| formula | case | method | remark | quadrupole coupling C_Q of ⁷¹Ga [MHz] | field-gradient asymmetry η |
|---|---|---|---|---|---|
| amorphous ternary oxide containing gallium and zinc in a mole ratio of 5 to 1 | Ga atom (bonded to 4 O; 3.46 Å from the defect) at an O vacancy holding one H (charge +1; as H on metal; the missing O was bonded to 3 Ga; nearest metals Ga at 1.8 Å, Ga at 2.1 Å, Ga at 2.9 Å, Ga at 3.1 Å and Ga at 3.7 Å) | DFT-r2SCAN | such values missed their lab check; a learned potential made the glass; includes a lasting rearrangement of the glass | 16.7 | 0.73 |